DFT results

With transition-state theory on r2SCAN+rVV10, we obtain for the reaction Ru(EtCp)2 → C14H17Ru* + H* (by C-H scission, with the H going to the surface's O; Ru(EtCp)2 = bis(ethylcyclopentadienyl)ruthenium) at a full inhibitor layer of (dimethylamino)trimethylsilane (bound by SiMe3(NMe2) → SiC3H9* + C2H6N*; 1.1 per nm²) on Ru(0001) with a (2×2) overlayer of 0.25 ML O in hcp hollow sites (surface cell area 1.76 nm², p = 10 Pa) (remark: not checked against measurements; from a constrained structure, not a true saddle; the inhibitors move aside, over an unknown barrier; with estimated vibrations) a log10 of the attempt frequency for reaction from the adsorbed state in s⁻¹ at 250 °C of 13.5 and a log10[k(250 °C)/s⁻¹] for the adsorbed precursor state reacting of -6.0.

With transition-state theory on r2SCAN+rVV10, we obtain for the reaction GaCl3 → GaCl2* + Cl* on amorphous HfO2 with 6.7 OH/nm² (surface cell area 1.19 nm², p = 10 Pa) (remark: this method missed its lab check on sticking probabilities; includes a surface proton's move; one patch of a glass that a learned potential made) a log10 of the attempt frequency for reaction from the adsorbed state in s⁻¹ at 250 °C of 12.3.

Calculations on the reaction O-H* + HfCl4 → O-HfCl3* + HCl at a full inhibitor layer of phenylphosphonic acid (bound by PhPO3H2 + OH* → PC6H6O3* + H2O; 3.4 per nm²) on amorphous SiO2 with 4.1 OH/nm² (surface cell area 1.45 nm², p = 10 Pa) with transition-state theory on r2SCAN+rVV10 (remark: not checked against measurements; a surface atom is drawn up, over an unknown barrier; from a constrained structure, not a true saddle; one patch of a glass that a learned potential made; the slab has a lower form; the top is only an upper limit; the top may be a constrained point on the way into the layer; with estimated vibrations) yield a log10 of the attempt frequency for reaction from the adsorbed state in s⁻¹ at 250 °C of 13.1.

Calculations on the reaction [C6H5N]H* + LaCp3 → [C6H5N]La(C5H5)2* + CpH (LaCp3 = tris(cyclopentadienyl)lanthanum) at a full inhibitor layer of aniline (bound by aniline → C6H6N* + ½ H2; 2.7 per nm²) on bare W(110) (1.48 nm² cell, gas at 10 Pa) with transition-state theory on r2SCAN+rVV10 (remark: not checked against measurements; with estimated vibrations) yield a log10 of the attempt frequency for reaction from the adsorbed state in s⁻¹ at 250 °C of 13.1 and a log10[k(250 °C)/s⁻¹] for the adsorbed precursor state reacting of -2.7.

Calculations on the reaction MoO2Cl2 → MoO2Cl* + Cl* at a full inhibitor layer of aniline (bound by aniline → C6H6N* + ½ H2; 3.7 per nm²) on pristine Cu(110) (surface cell area 1.08 nm², p = 10 Pa) with transition-state theory on r2SCAN+rVV10 (remark: not checked against measurements; an inhibitor lifts off the surface, over an unknown barrier; from a constrained structure, not a true saddle; includes a rearrangement of the surface; the inhibitors move aside, over an unknown barrier; the top may be a constrained point on the way into the layer; with estimated vibrations) yield a log10 of the attempt frequency for reaction from the adsorbed state in s⁻¹ at 400 °C of 12.2 and a log10[k(400 °C)/s⁻¹] for the adsorbed precursor state reacting of 2.5.

Calculations on the reaction NiCp2 → Ni(C5H5)* + C5H5* (NiCp2 = bis(cyclopentadienyl)nickel) at a full inhibitor layer of aniline (bound by aniline → C6H6N* + ½ H2; 4.5 per nm²), less one molecule per cell, on clean TiN(100) (surface cell area 1.78 nm², p = 10 Pa) with transition-state theory on r2SCAN+rVV10 (remark: not checked against measurements; from a constrained structure, not a true saddle; with estimated vibrations) yield a log10 of the attempt frequency for reaction from the adsorbed state in s⁻¹ at 250 °C of 12.9 and a log10[k(250 °C)/s⁻¹] for the adsorbed precursor state reacting of -22.9.

Calculations on the reaction Hf(NMe2)4 → HfC6H18N3* + C2H6N* (Hf(NMe2)4 = tetrakis(dimethylamido)hafnium) at a full inhibitor layer of aniline (bound by aniline → C6H6N* + ½ H2; 3.9 per nm²), less one molecule per cell, on Mo(110), with half a layer of O in threefold hollows (2×1) (1.82 nm² cell, gas at 10 Pa) with transition-state theory on r2SCAN+rVV10 (remark: not checked against measurements; from a constrained structure, not a true saddle; the inhibitors move aside, over an unknown barrier; the top may be a constrained point on the way into the layer; with estimated vibrations) yield a log10 of the attempt frequency for reaction from the adsorbed state in s⁻¹ at 250 °C of 7.8 and a log10[k(250 °C)/s⁻¹] for the adsorbed precursor state reacting of -9.1.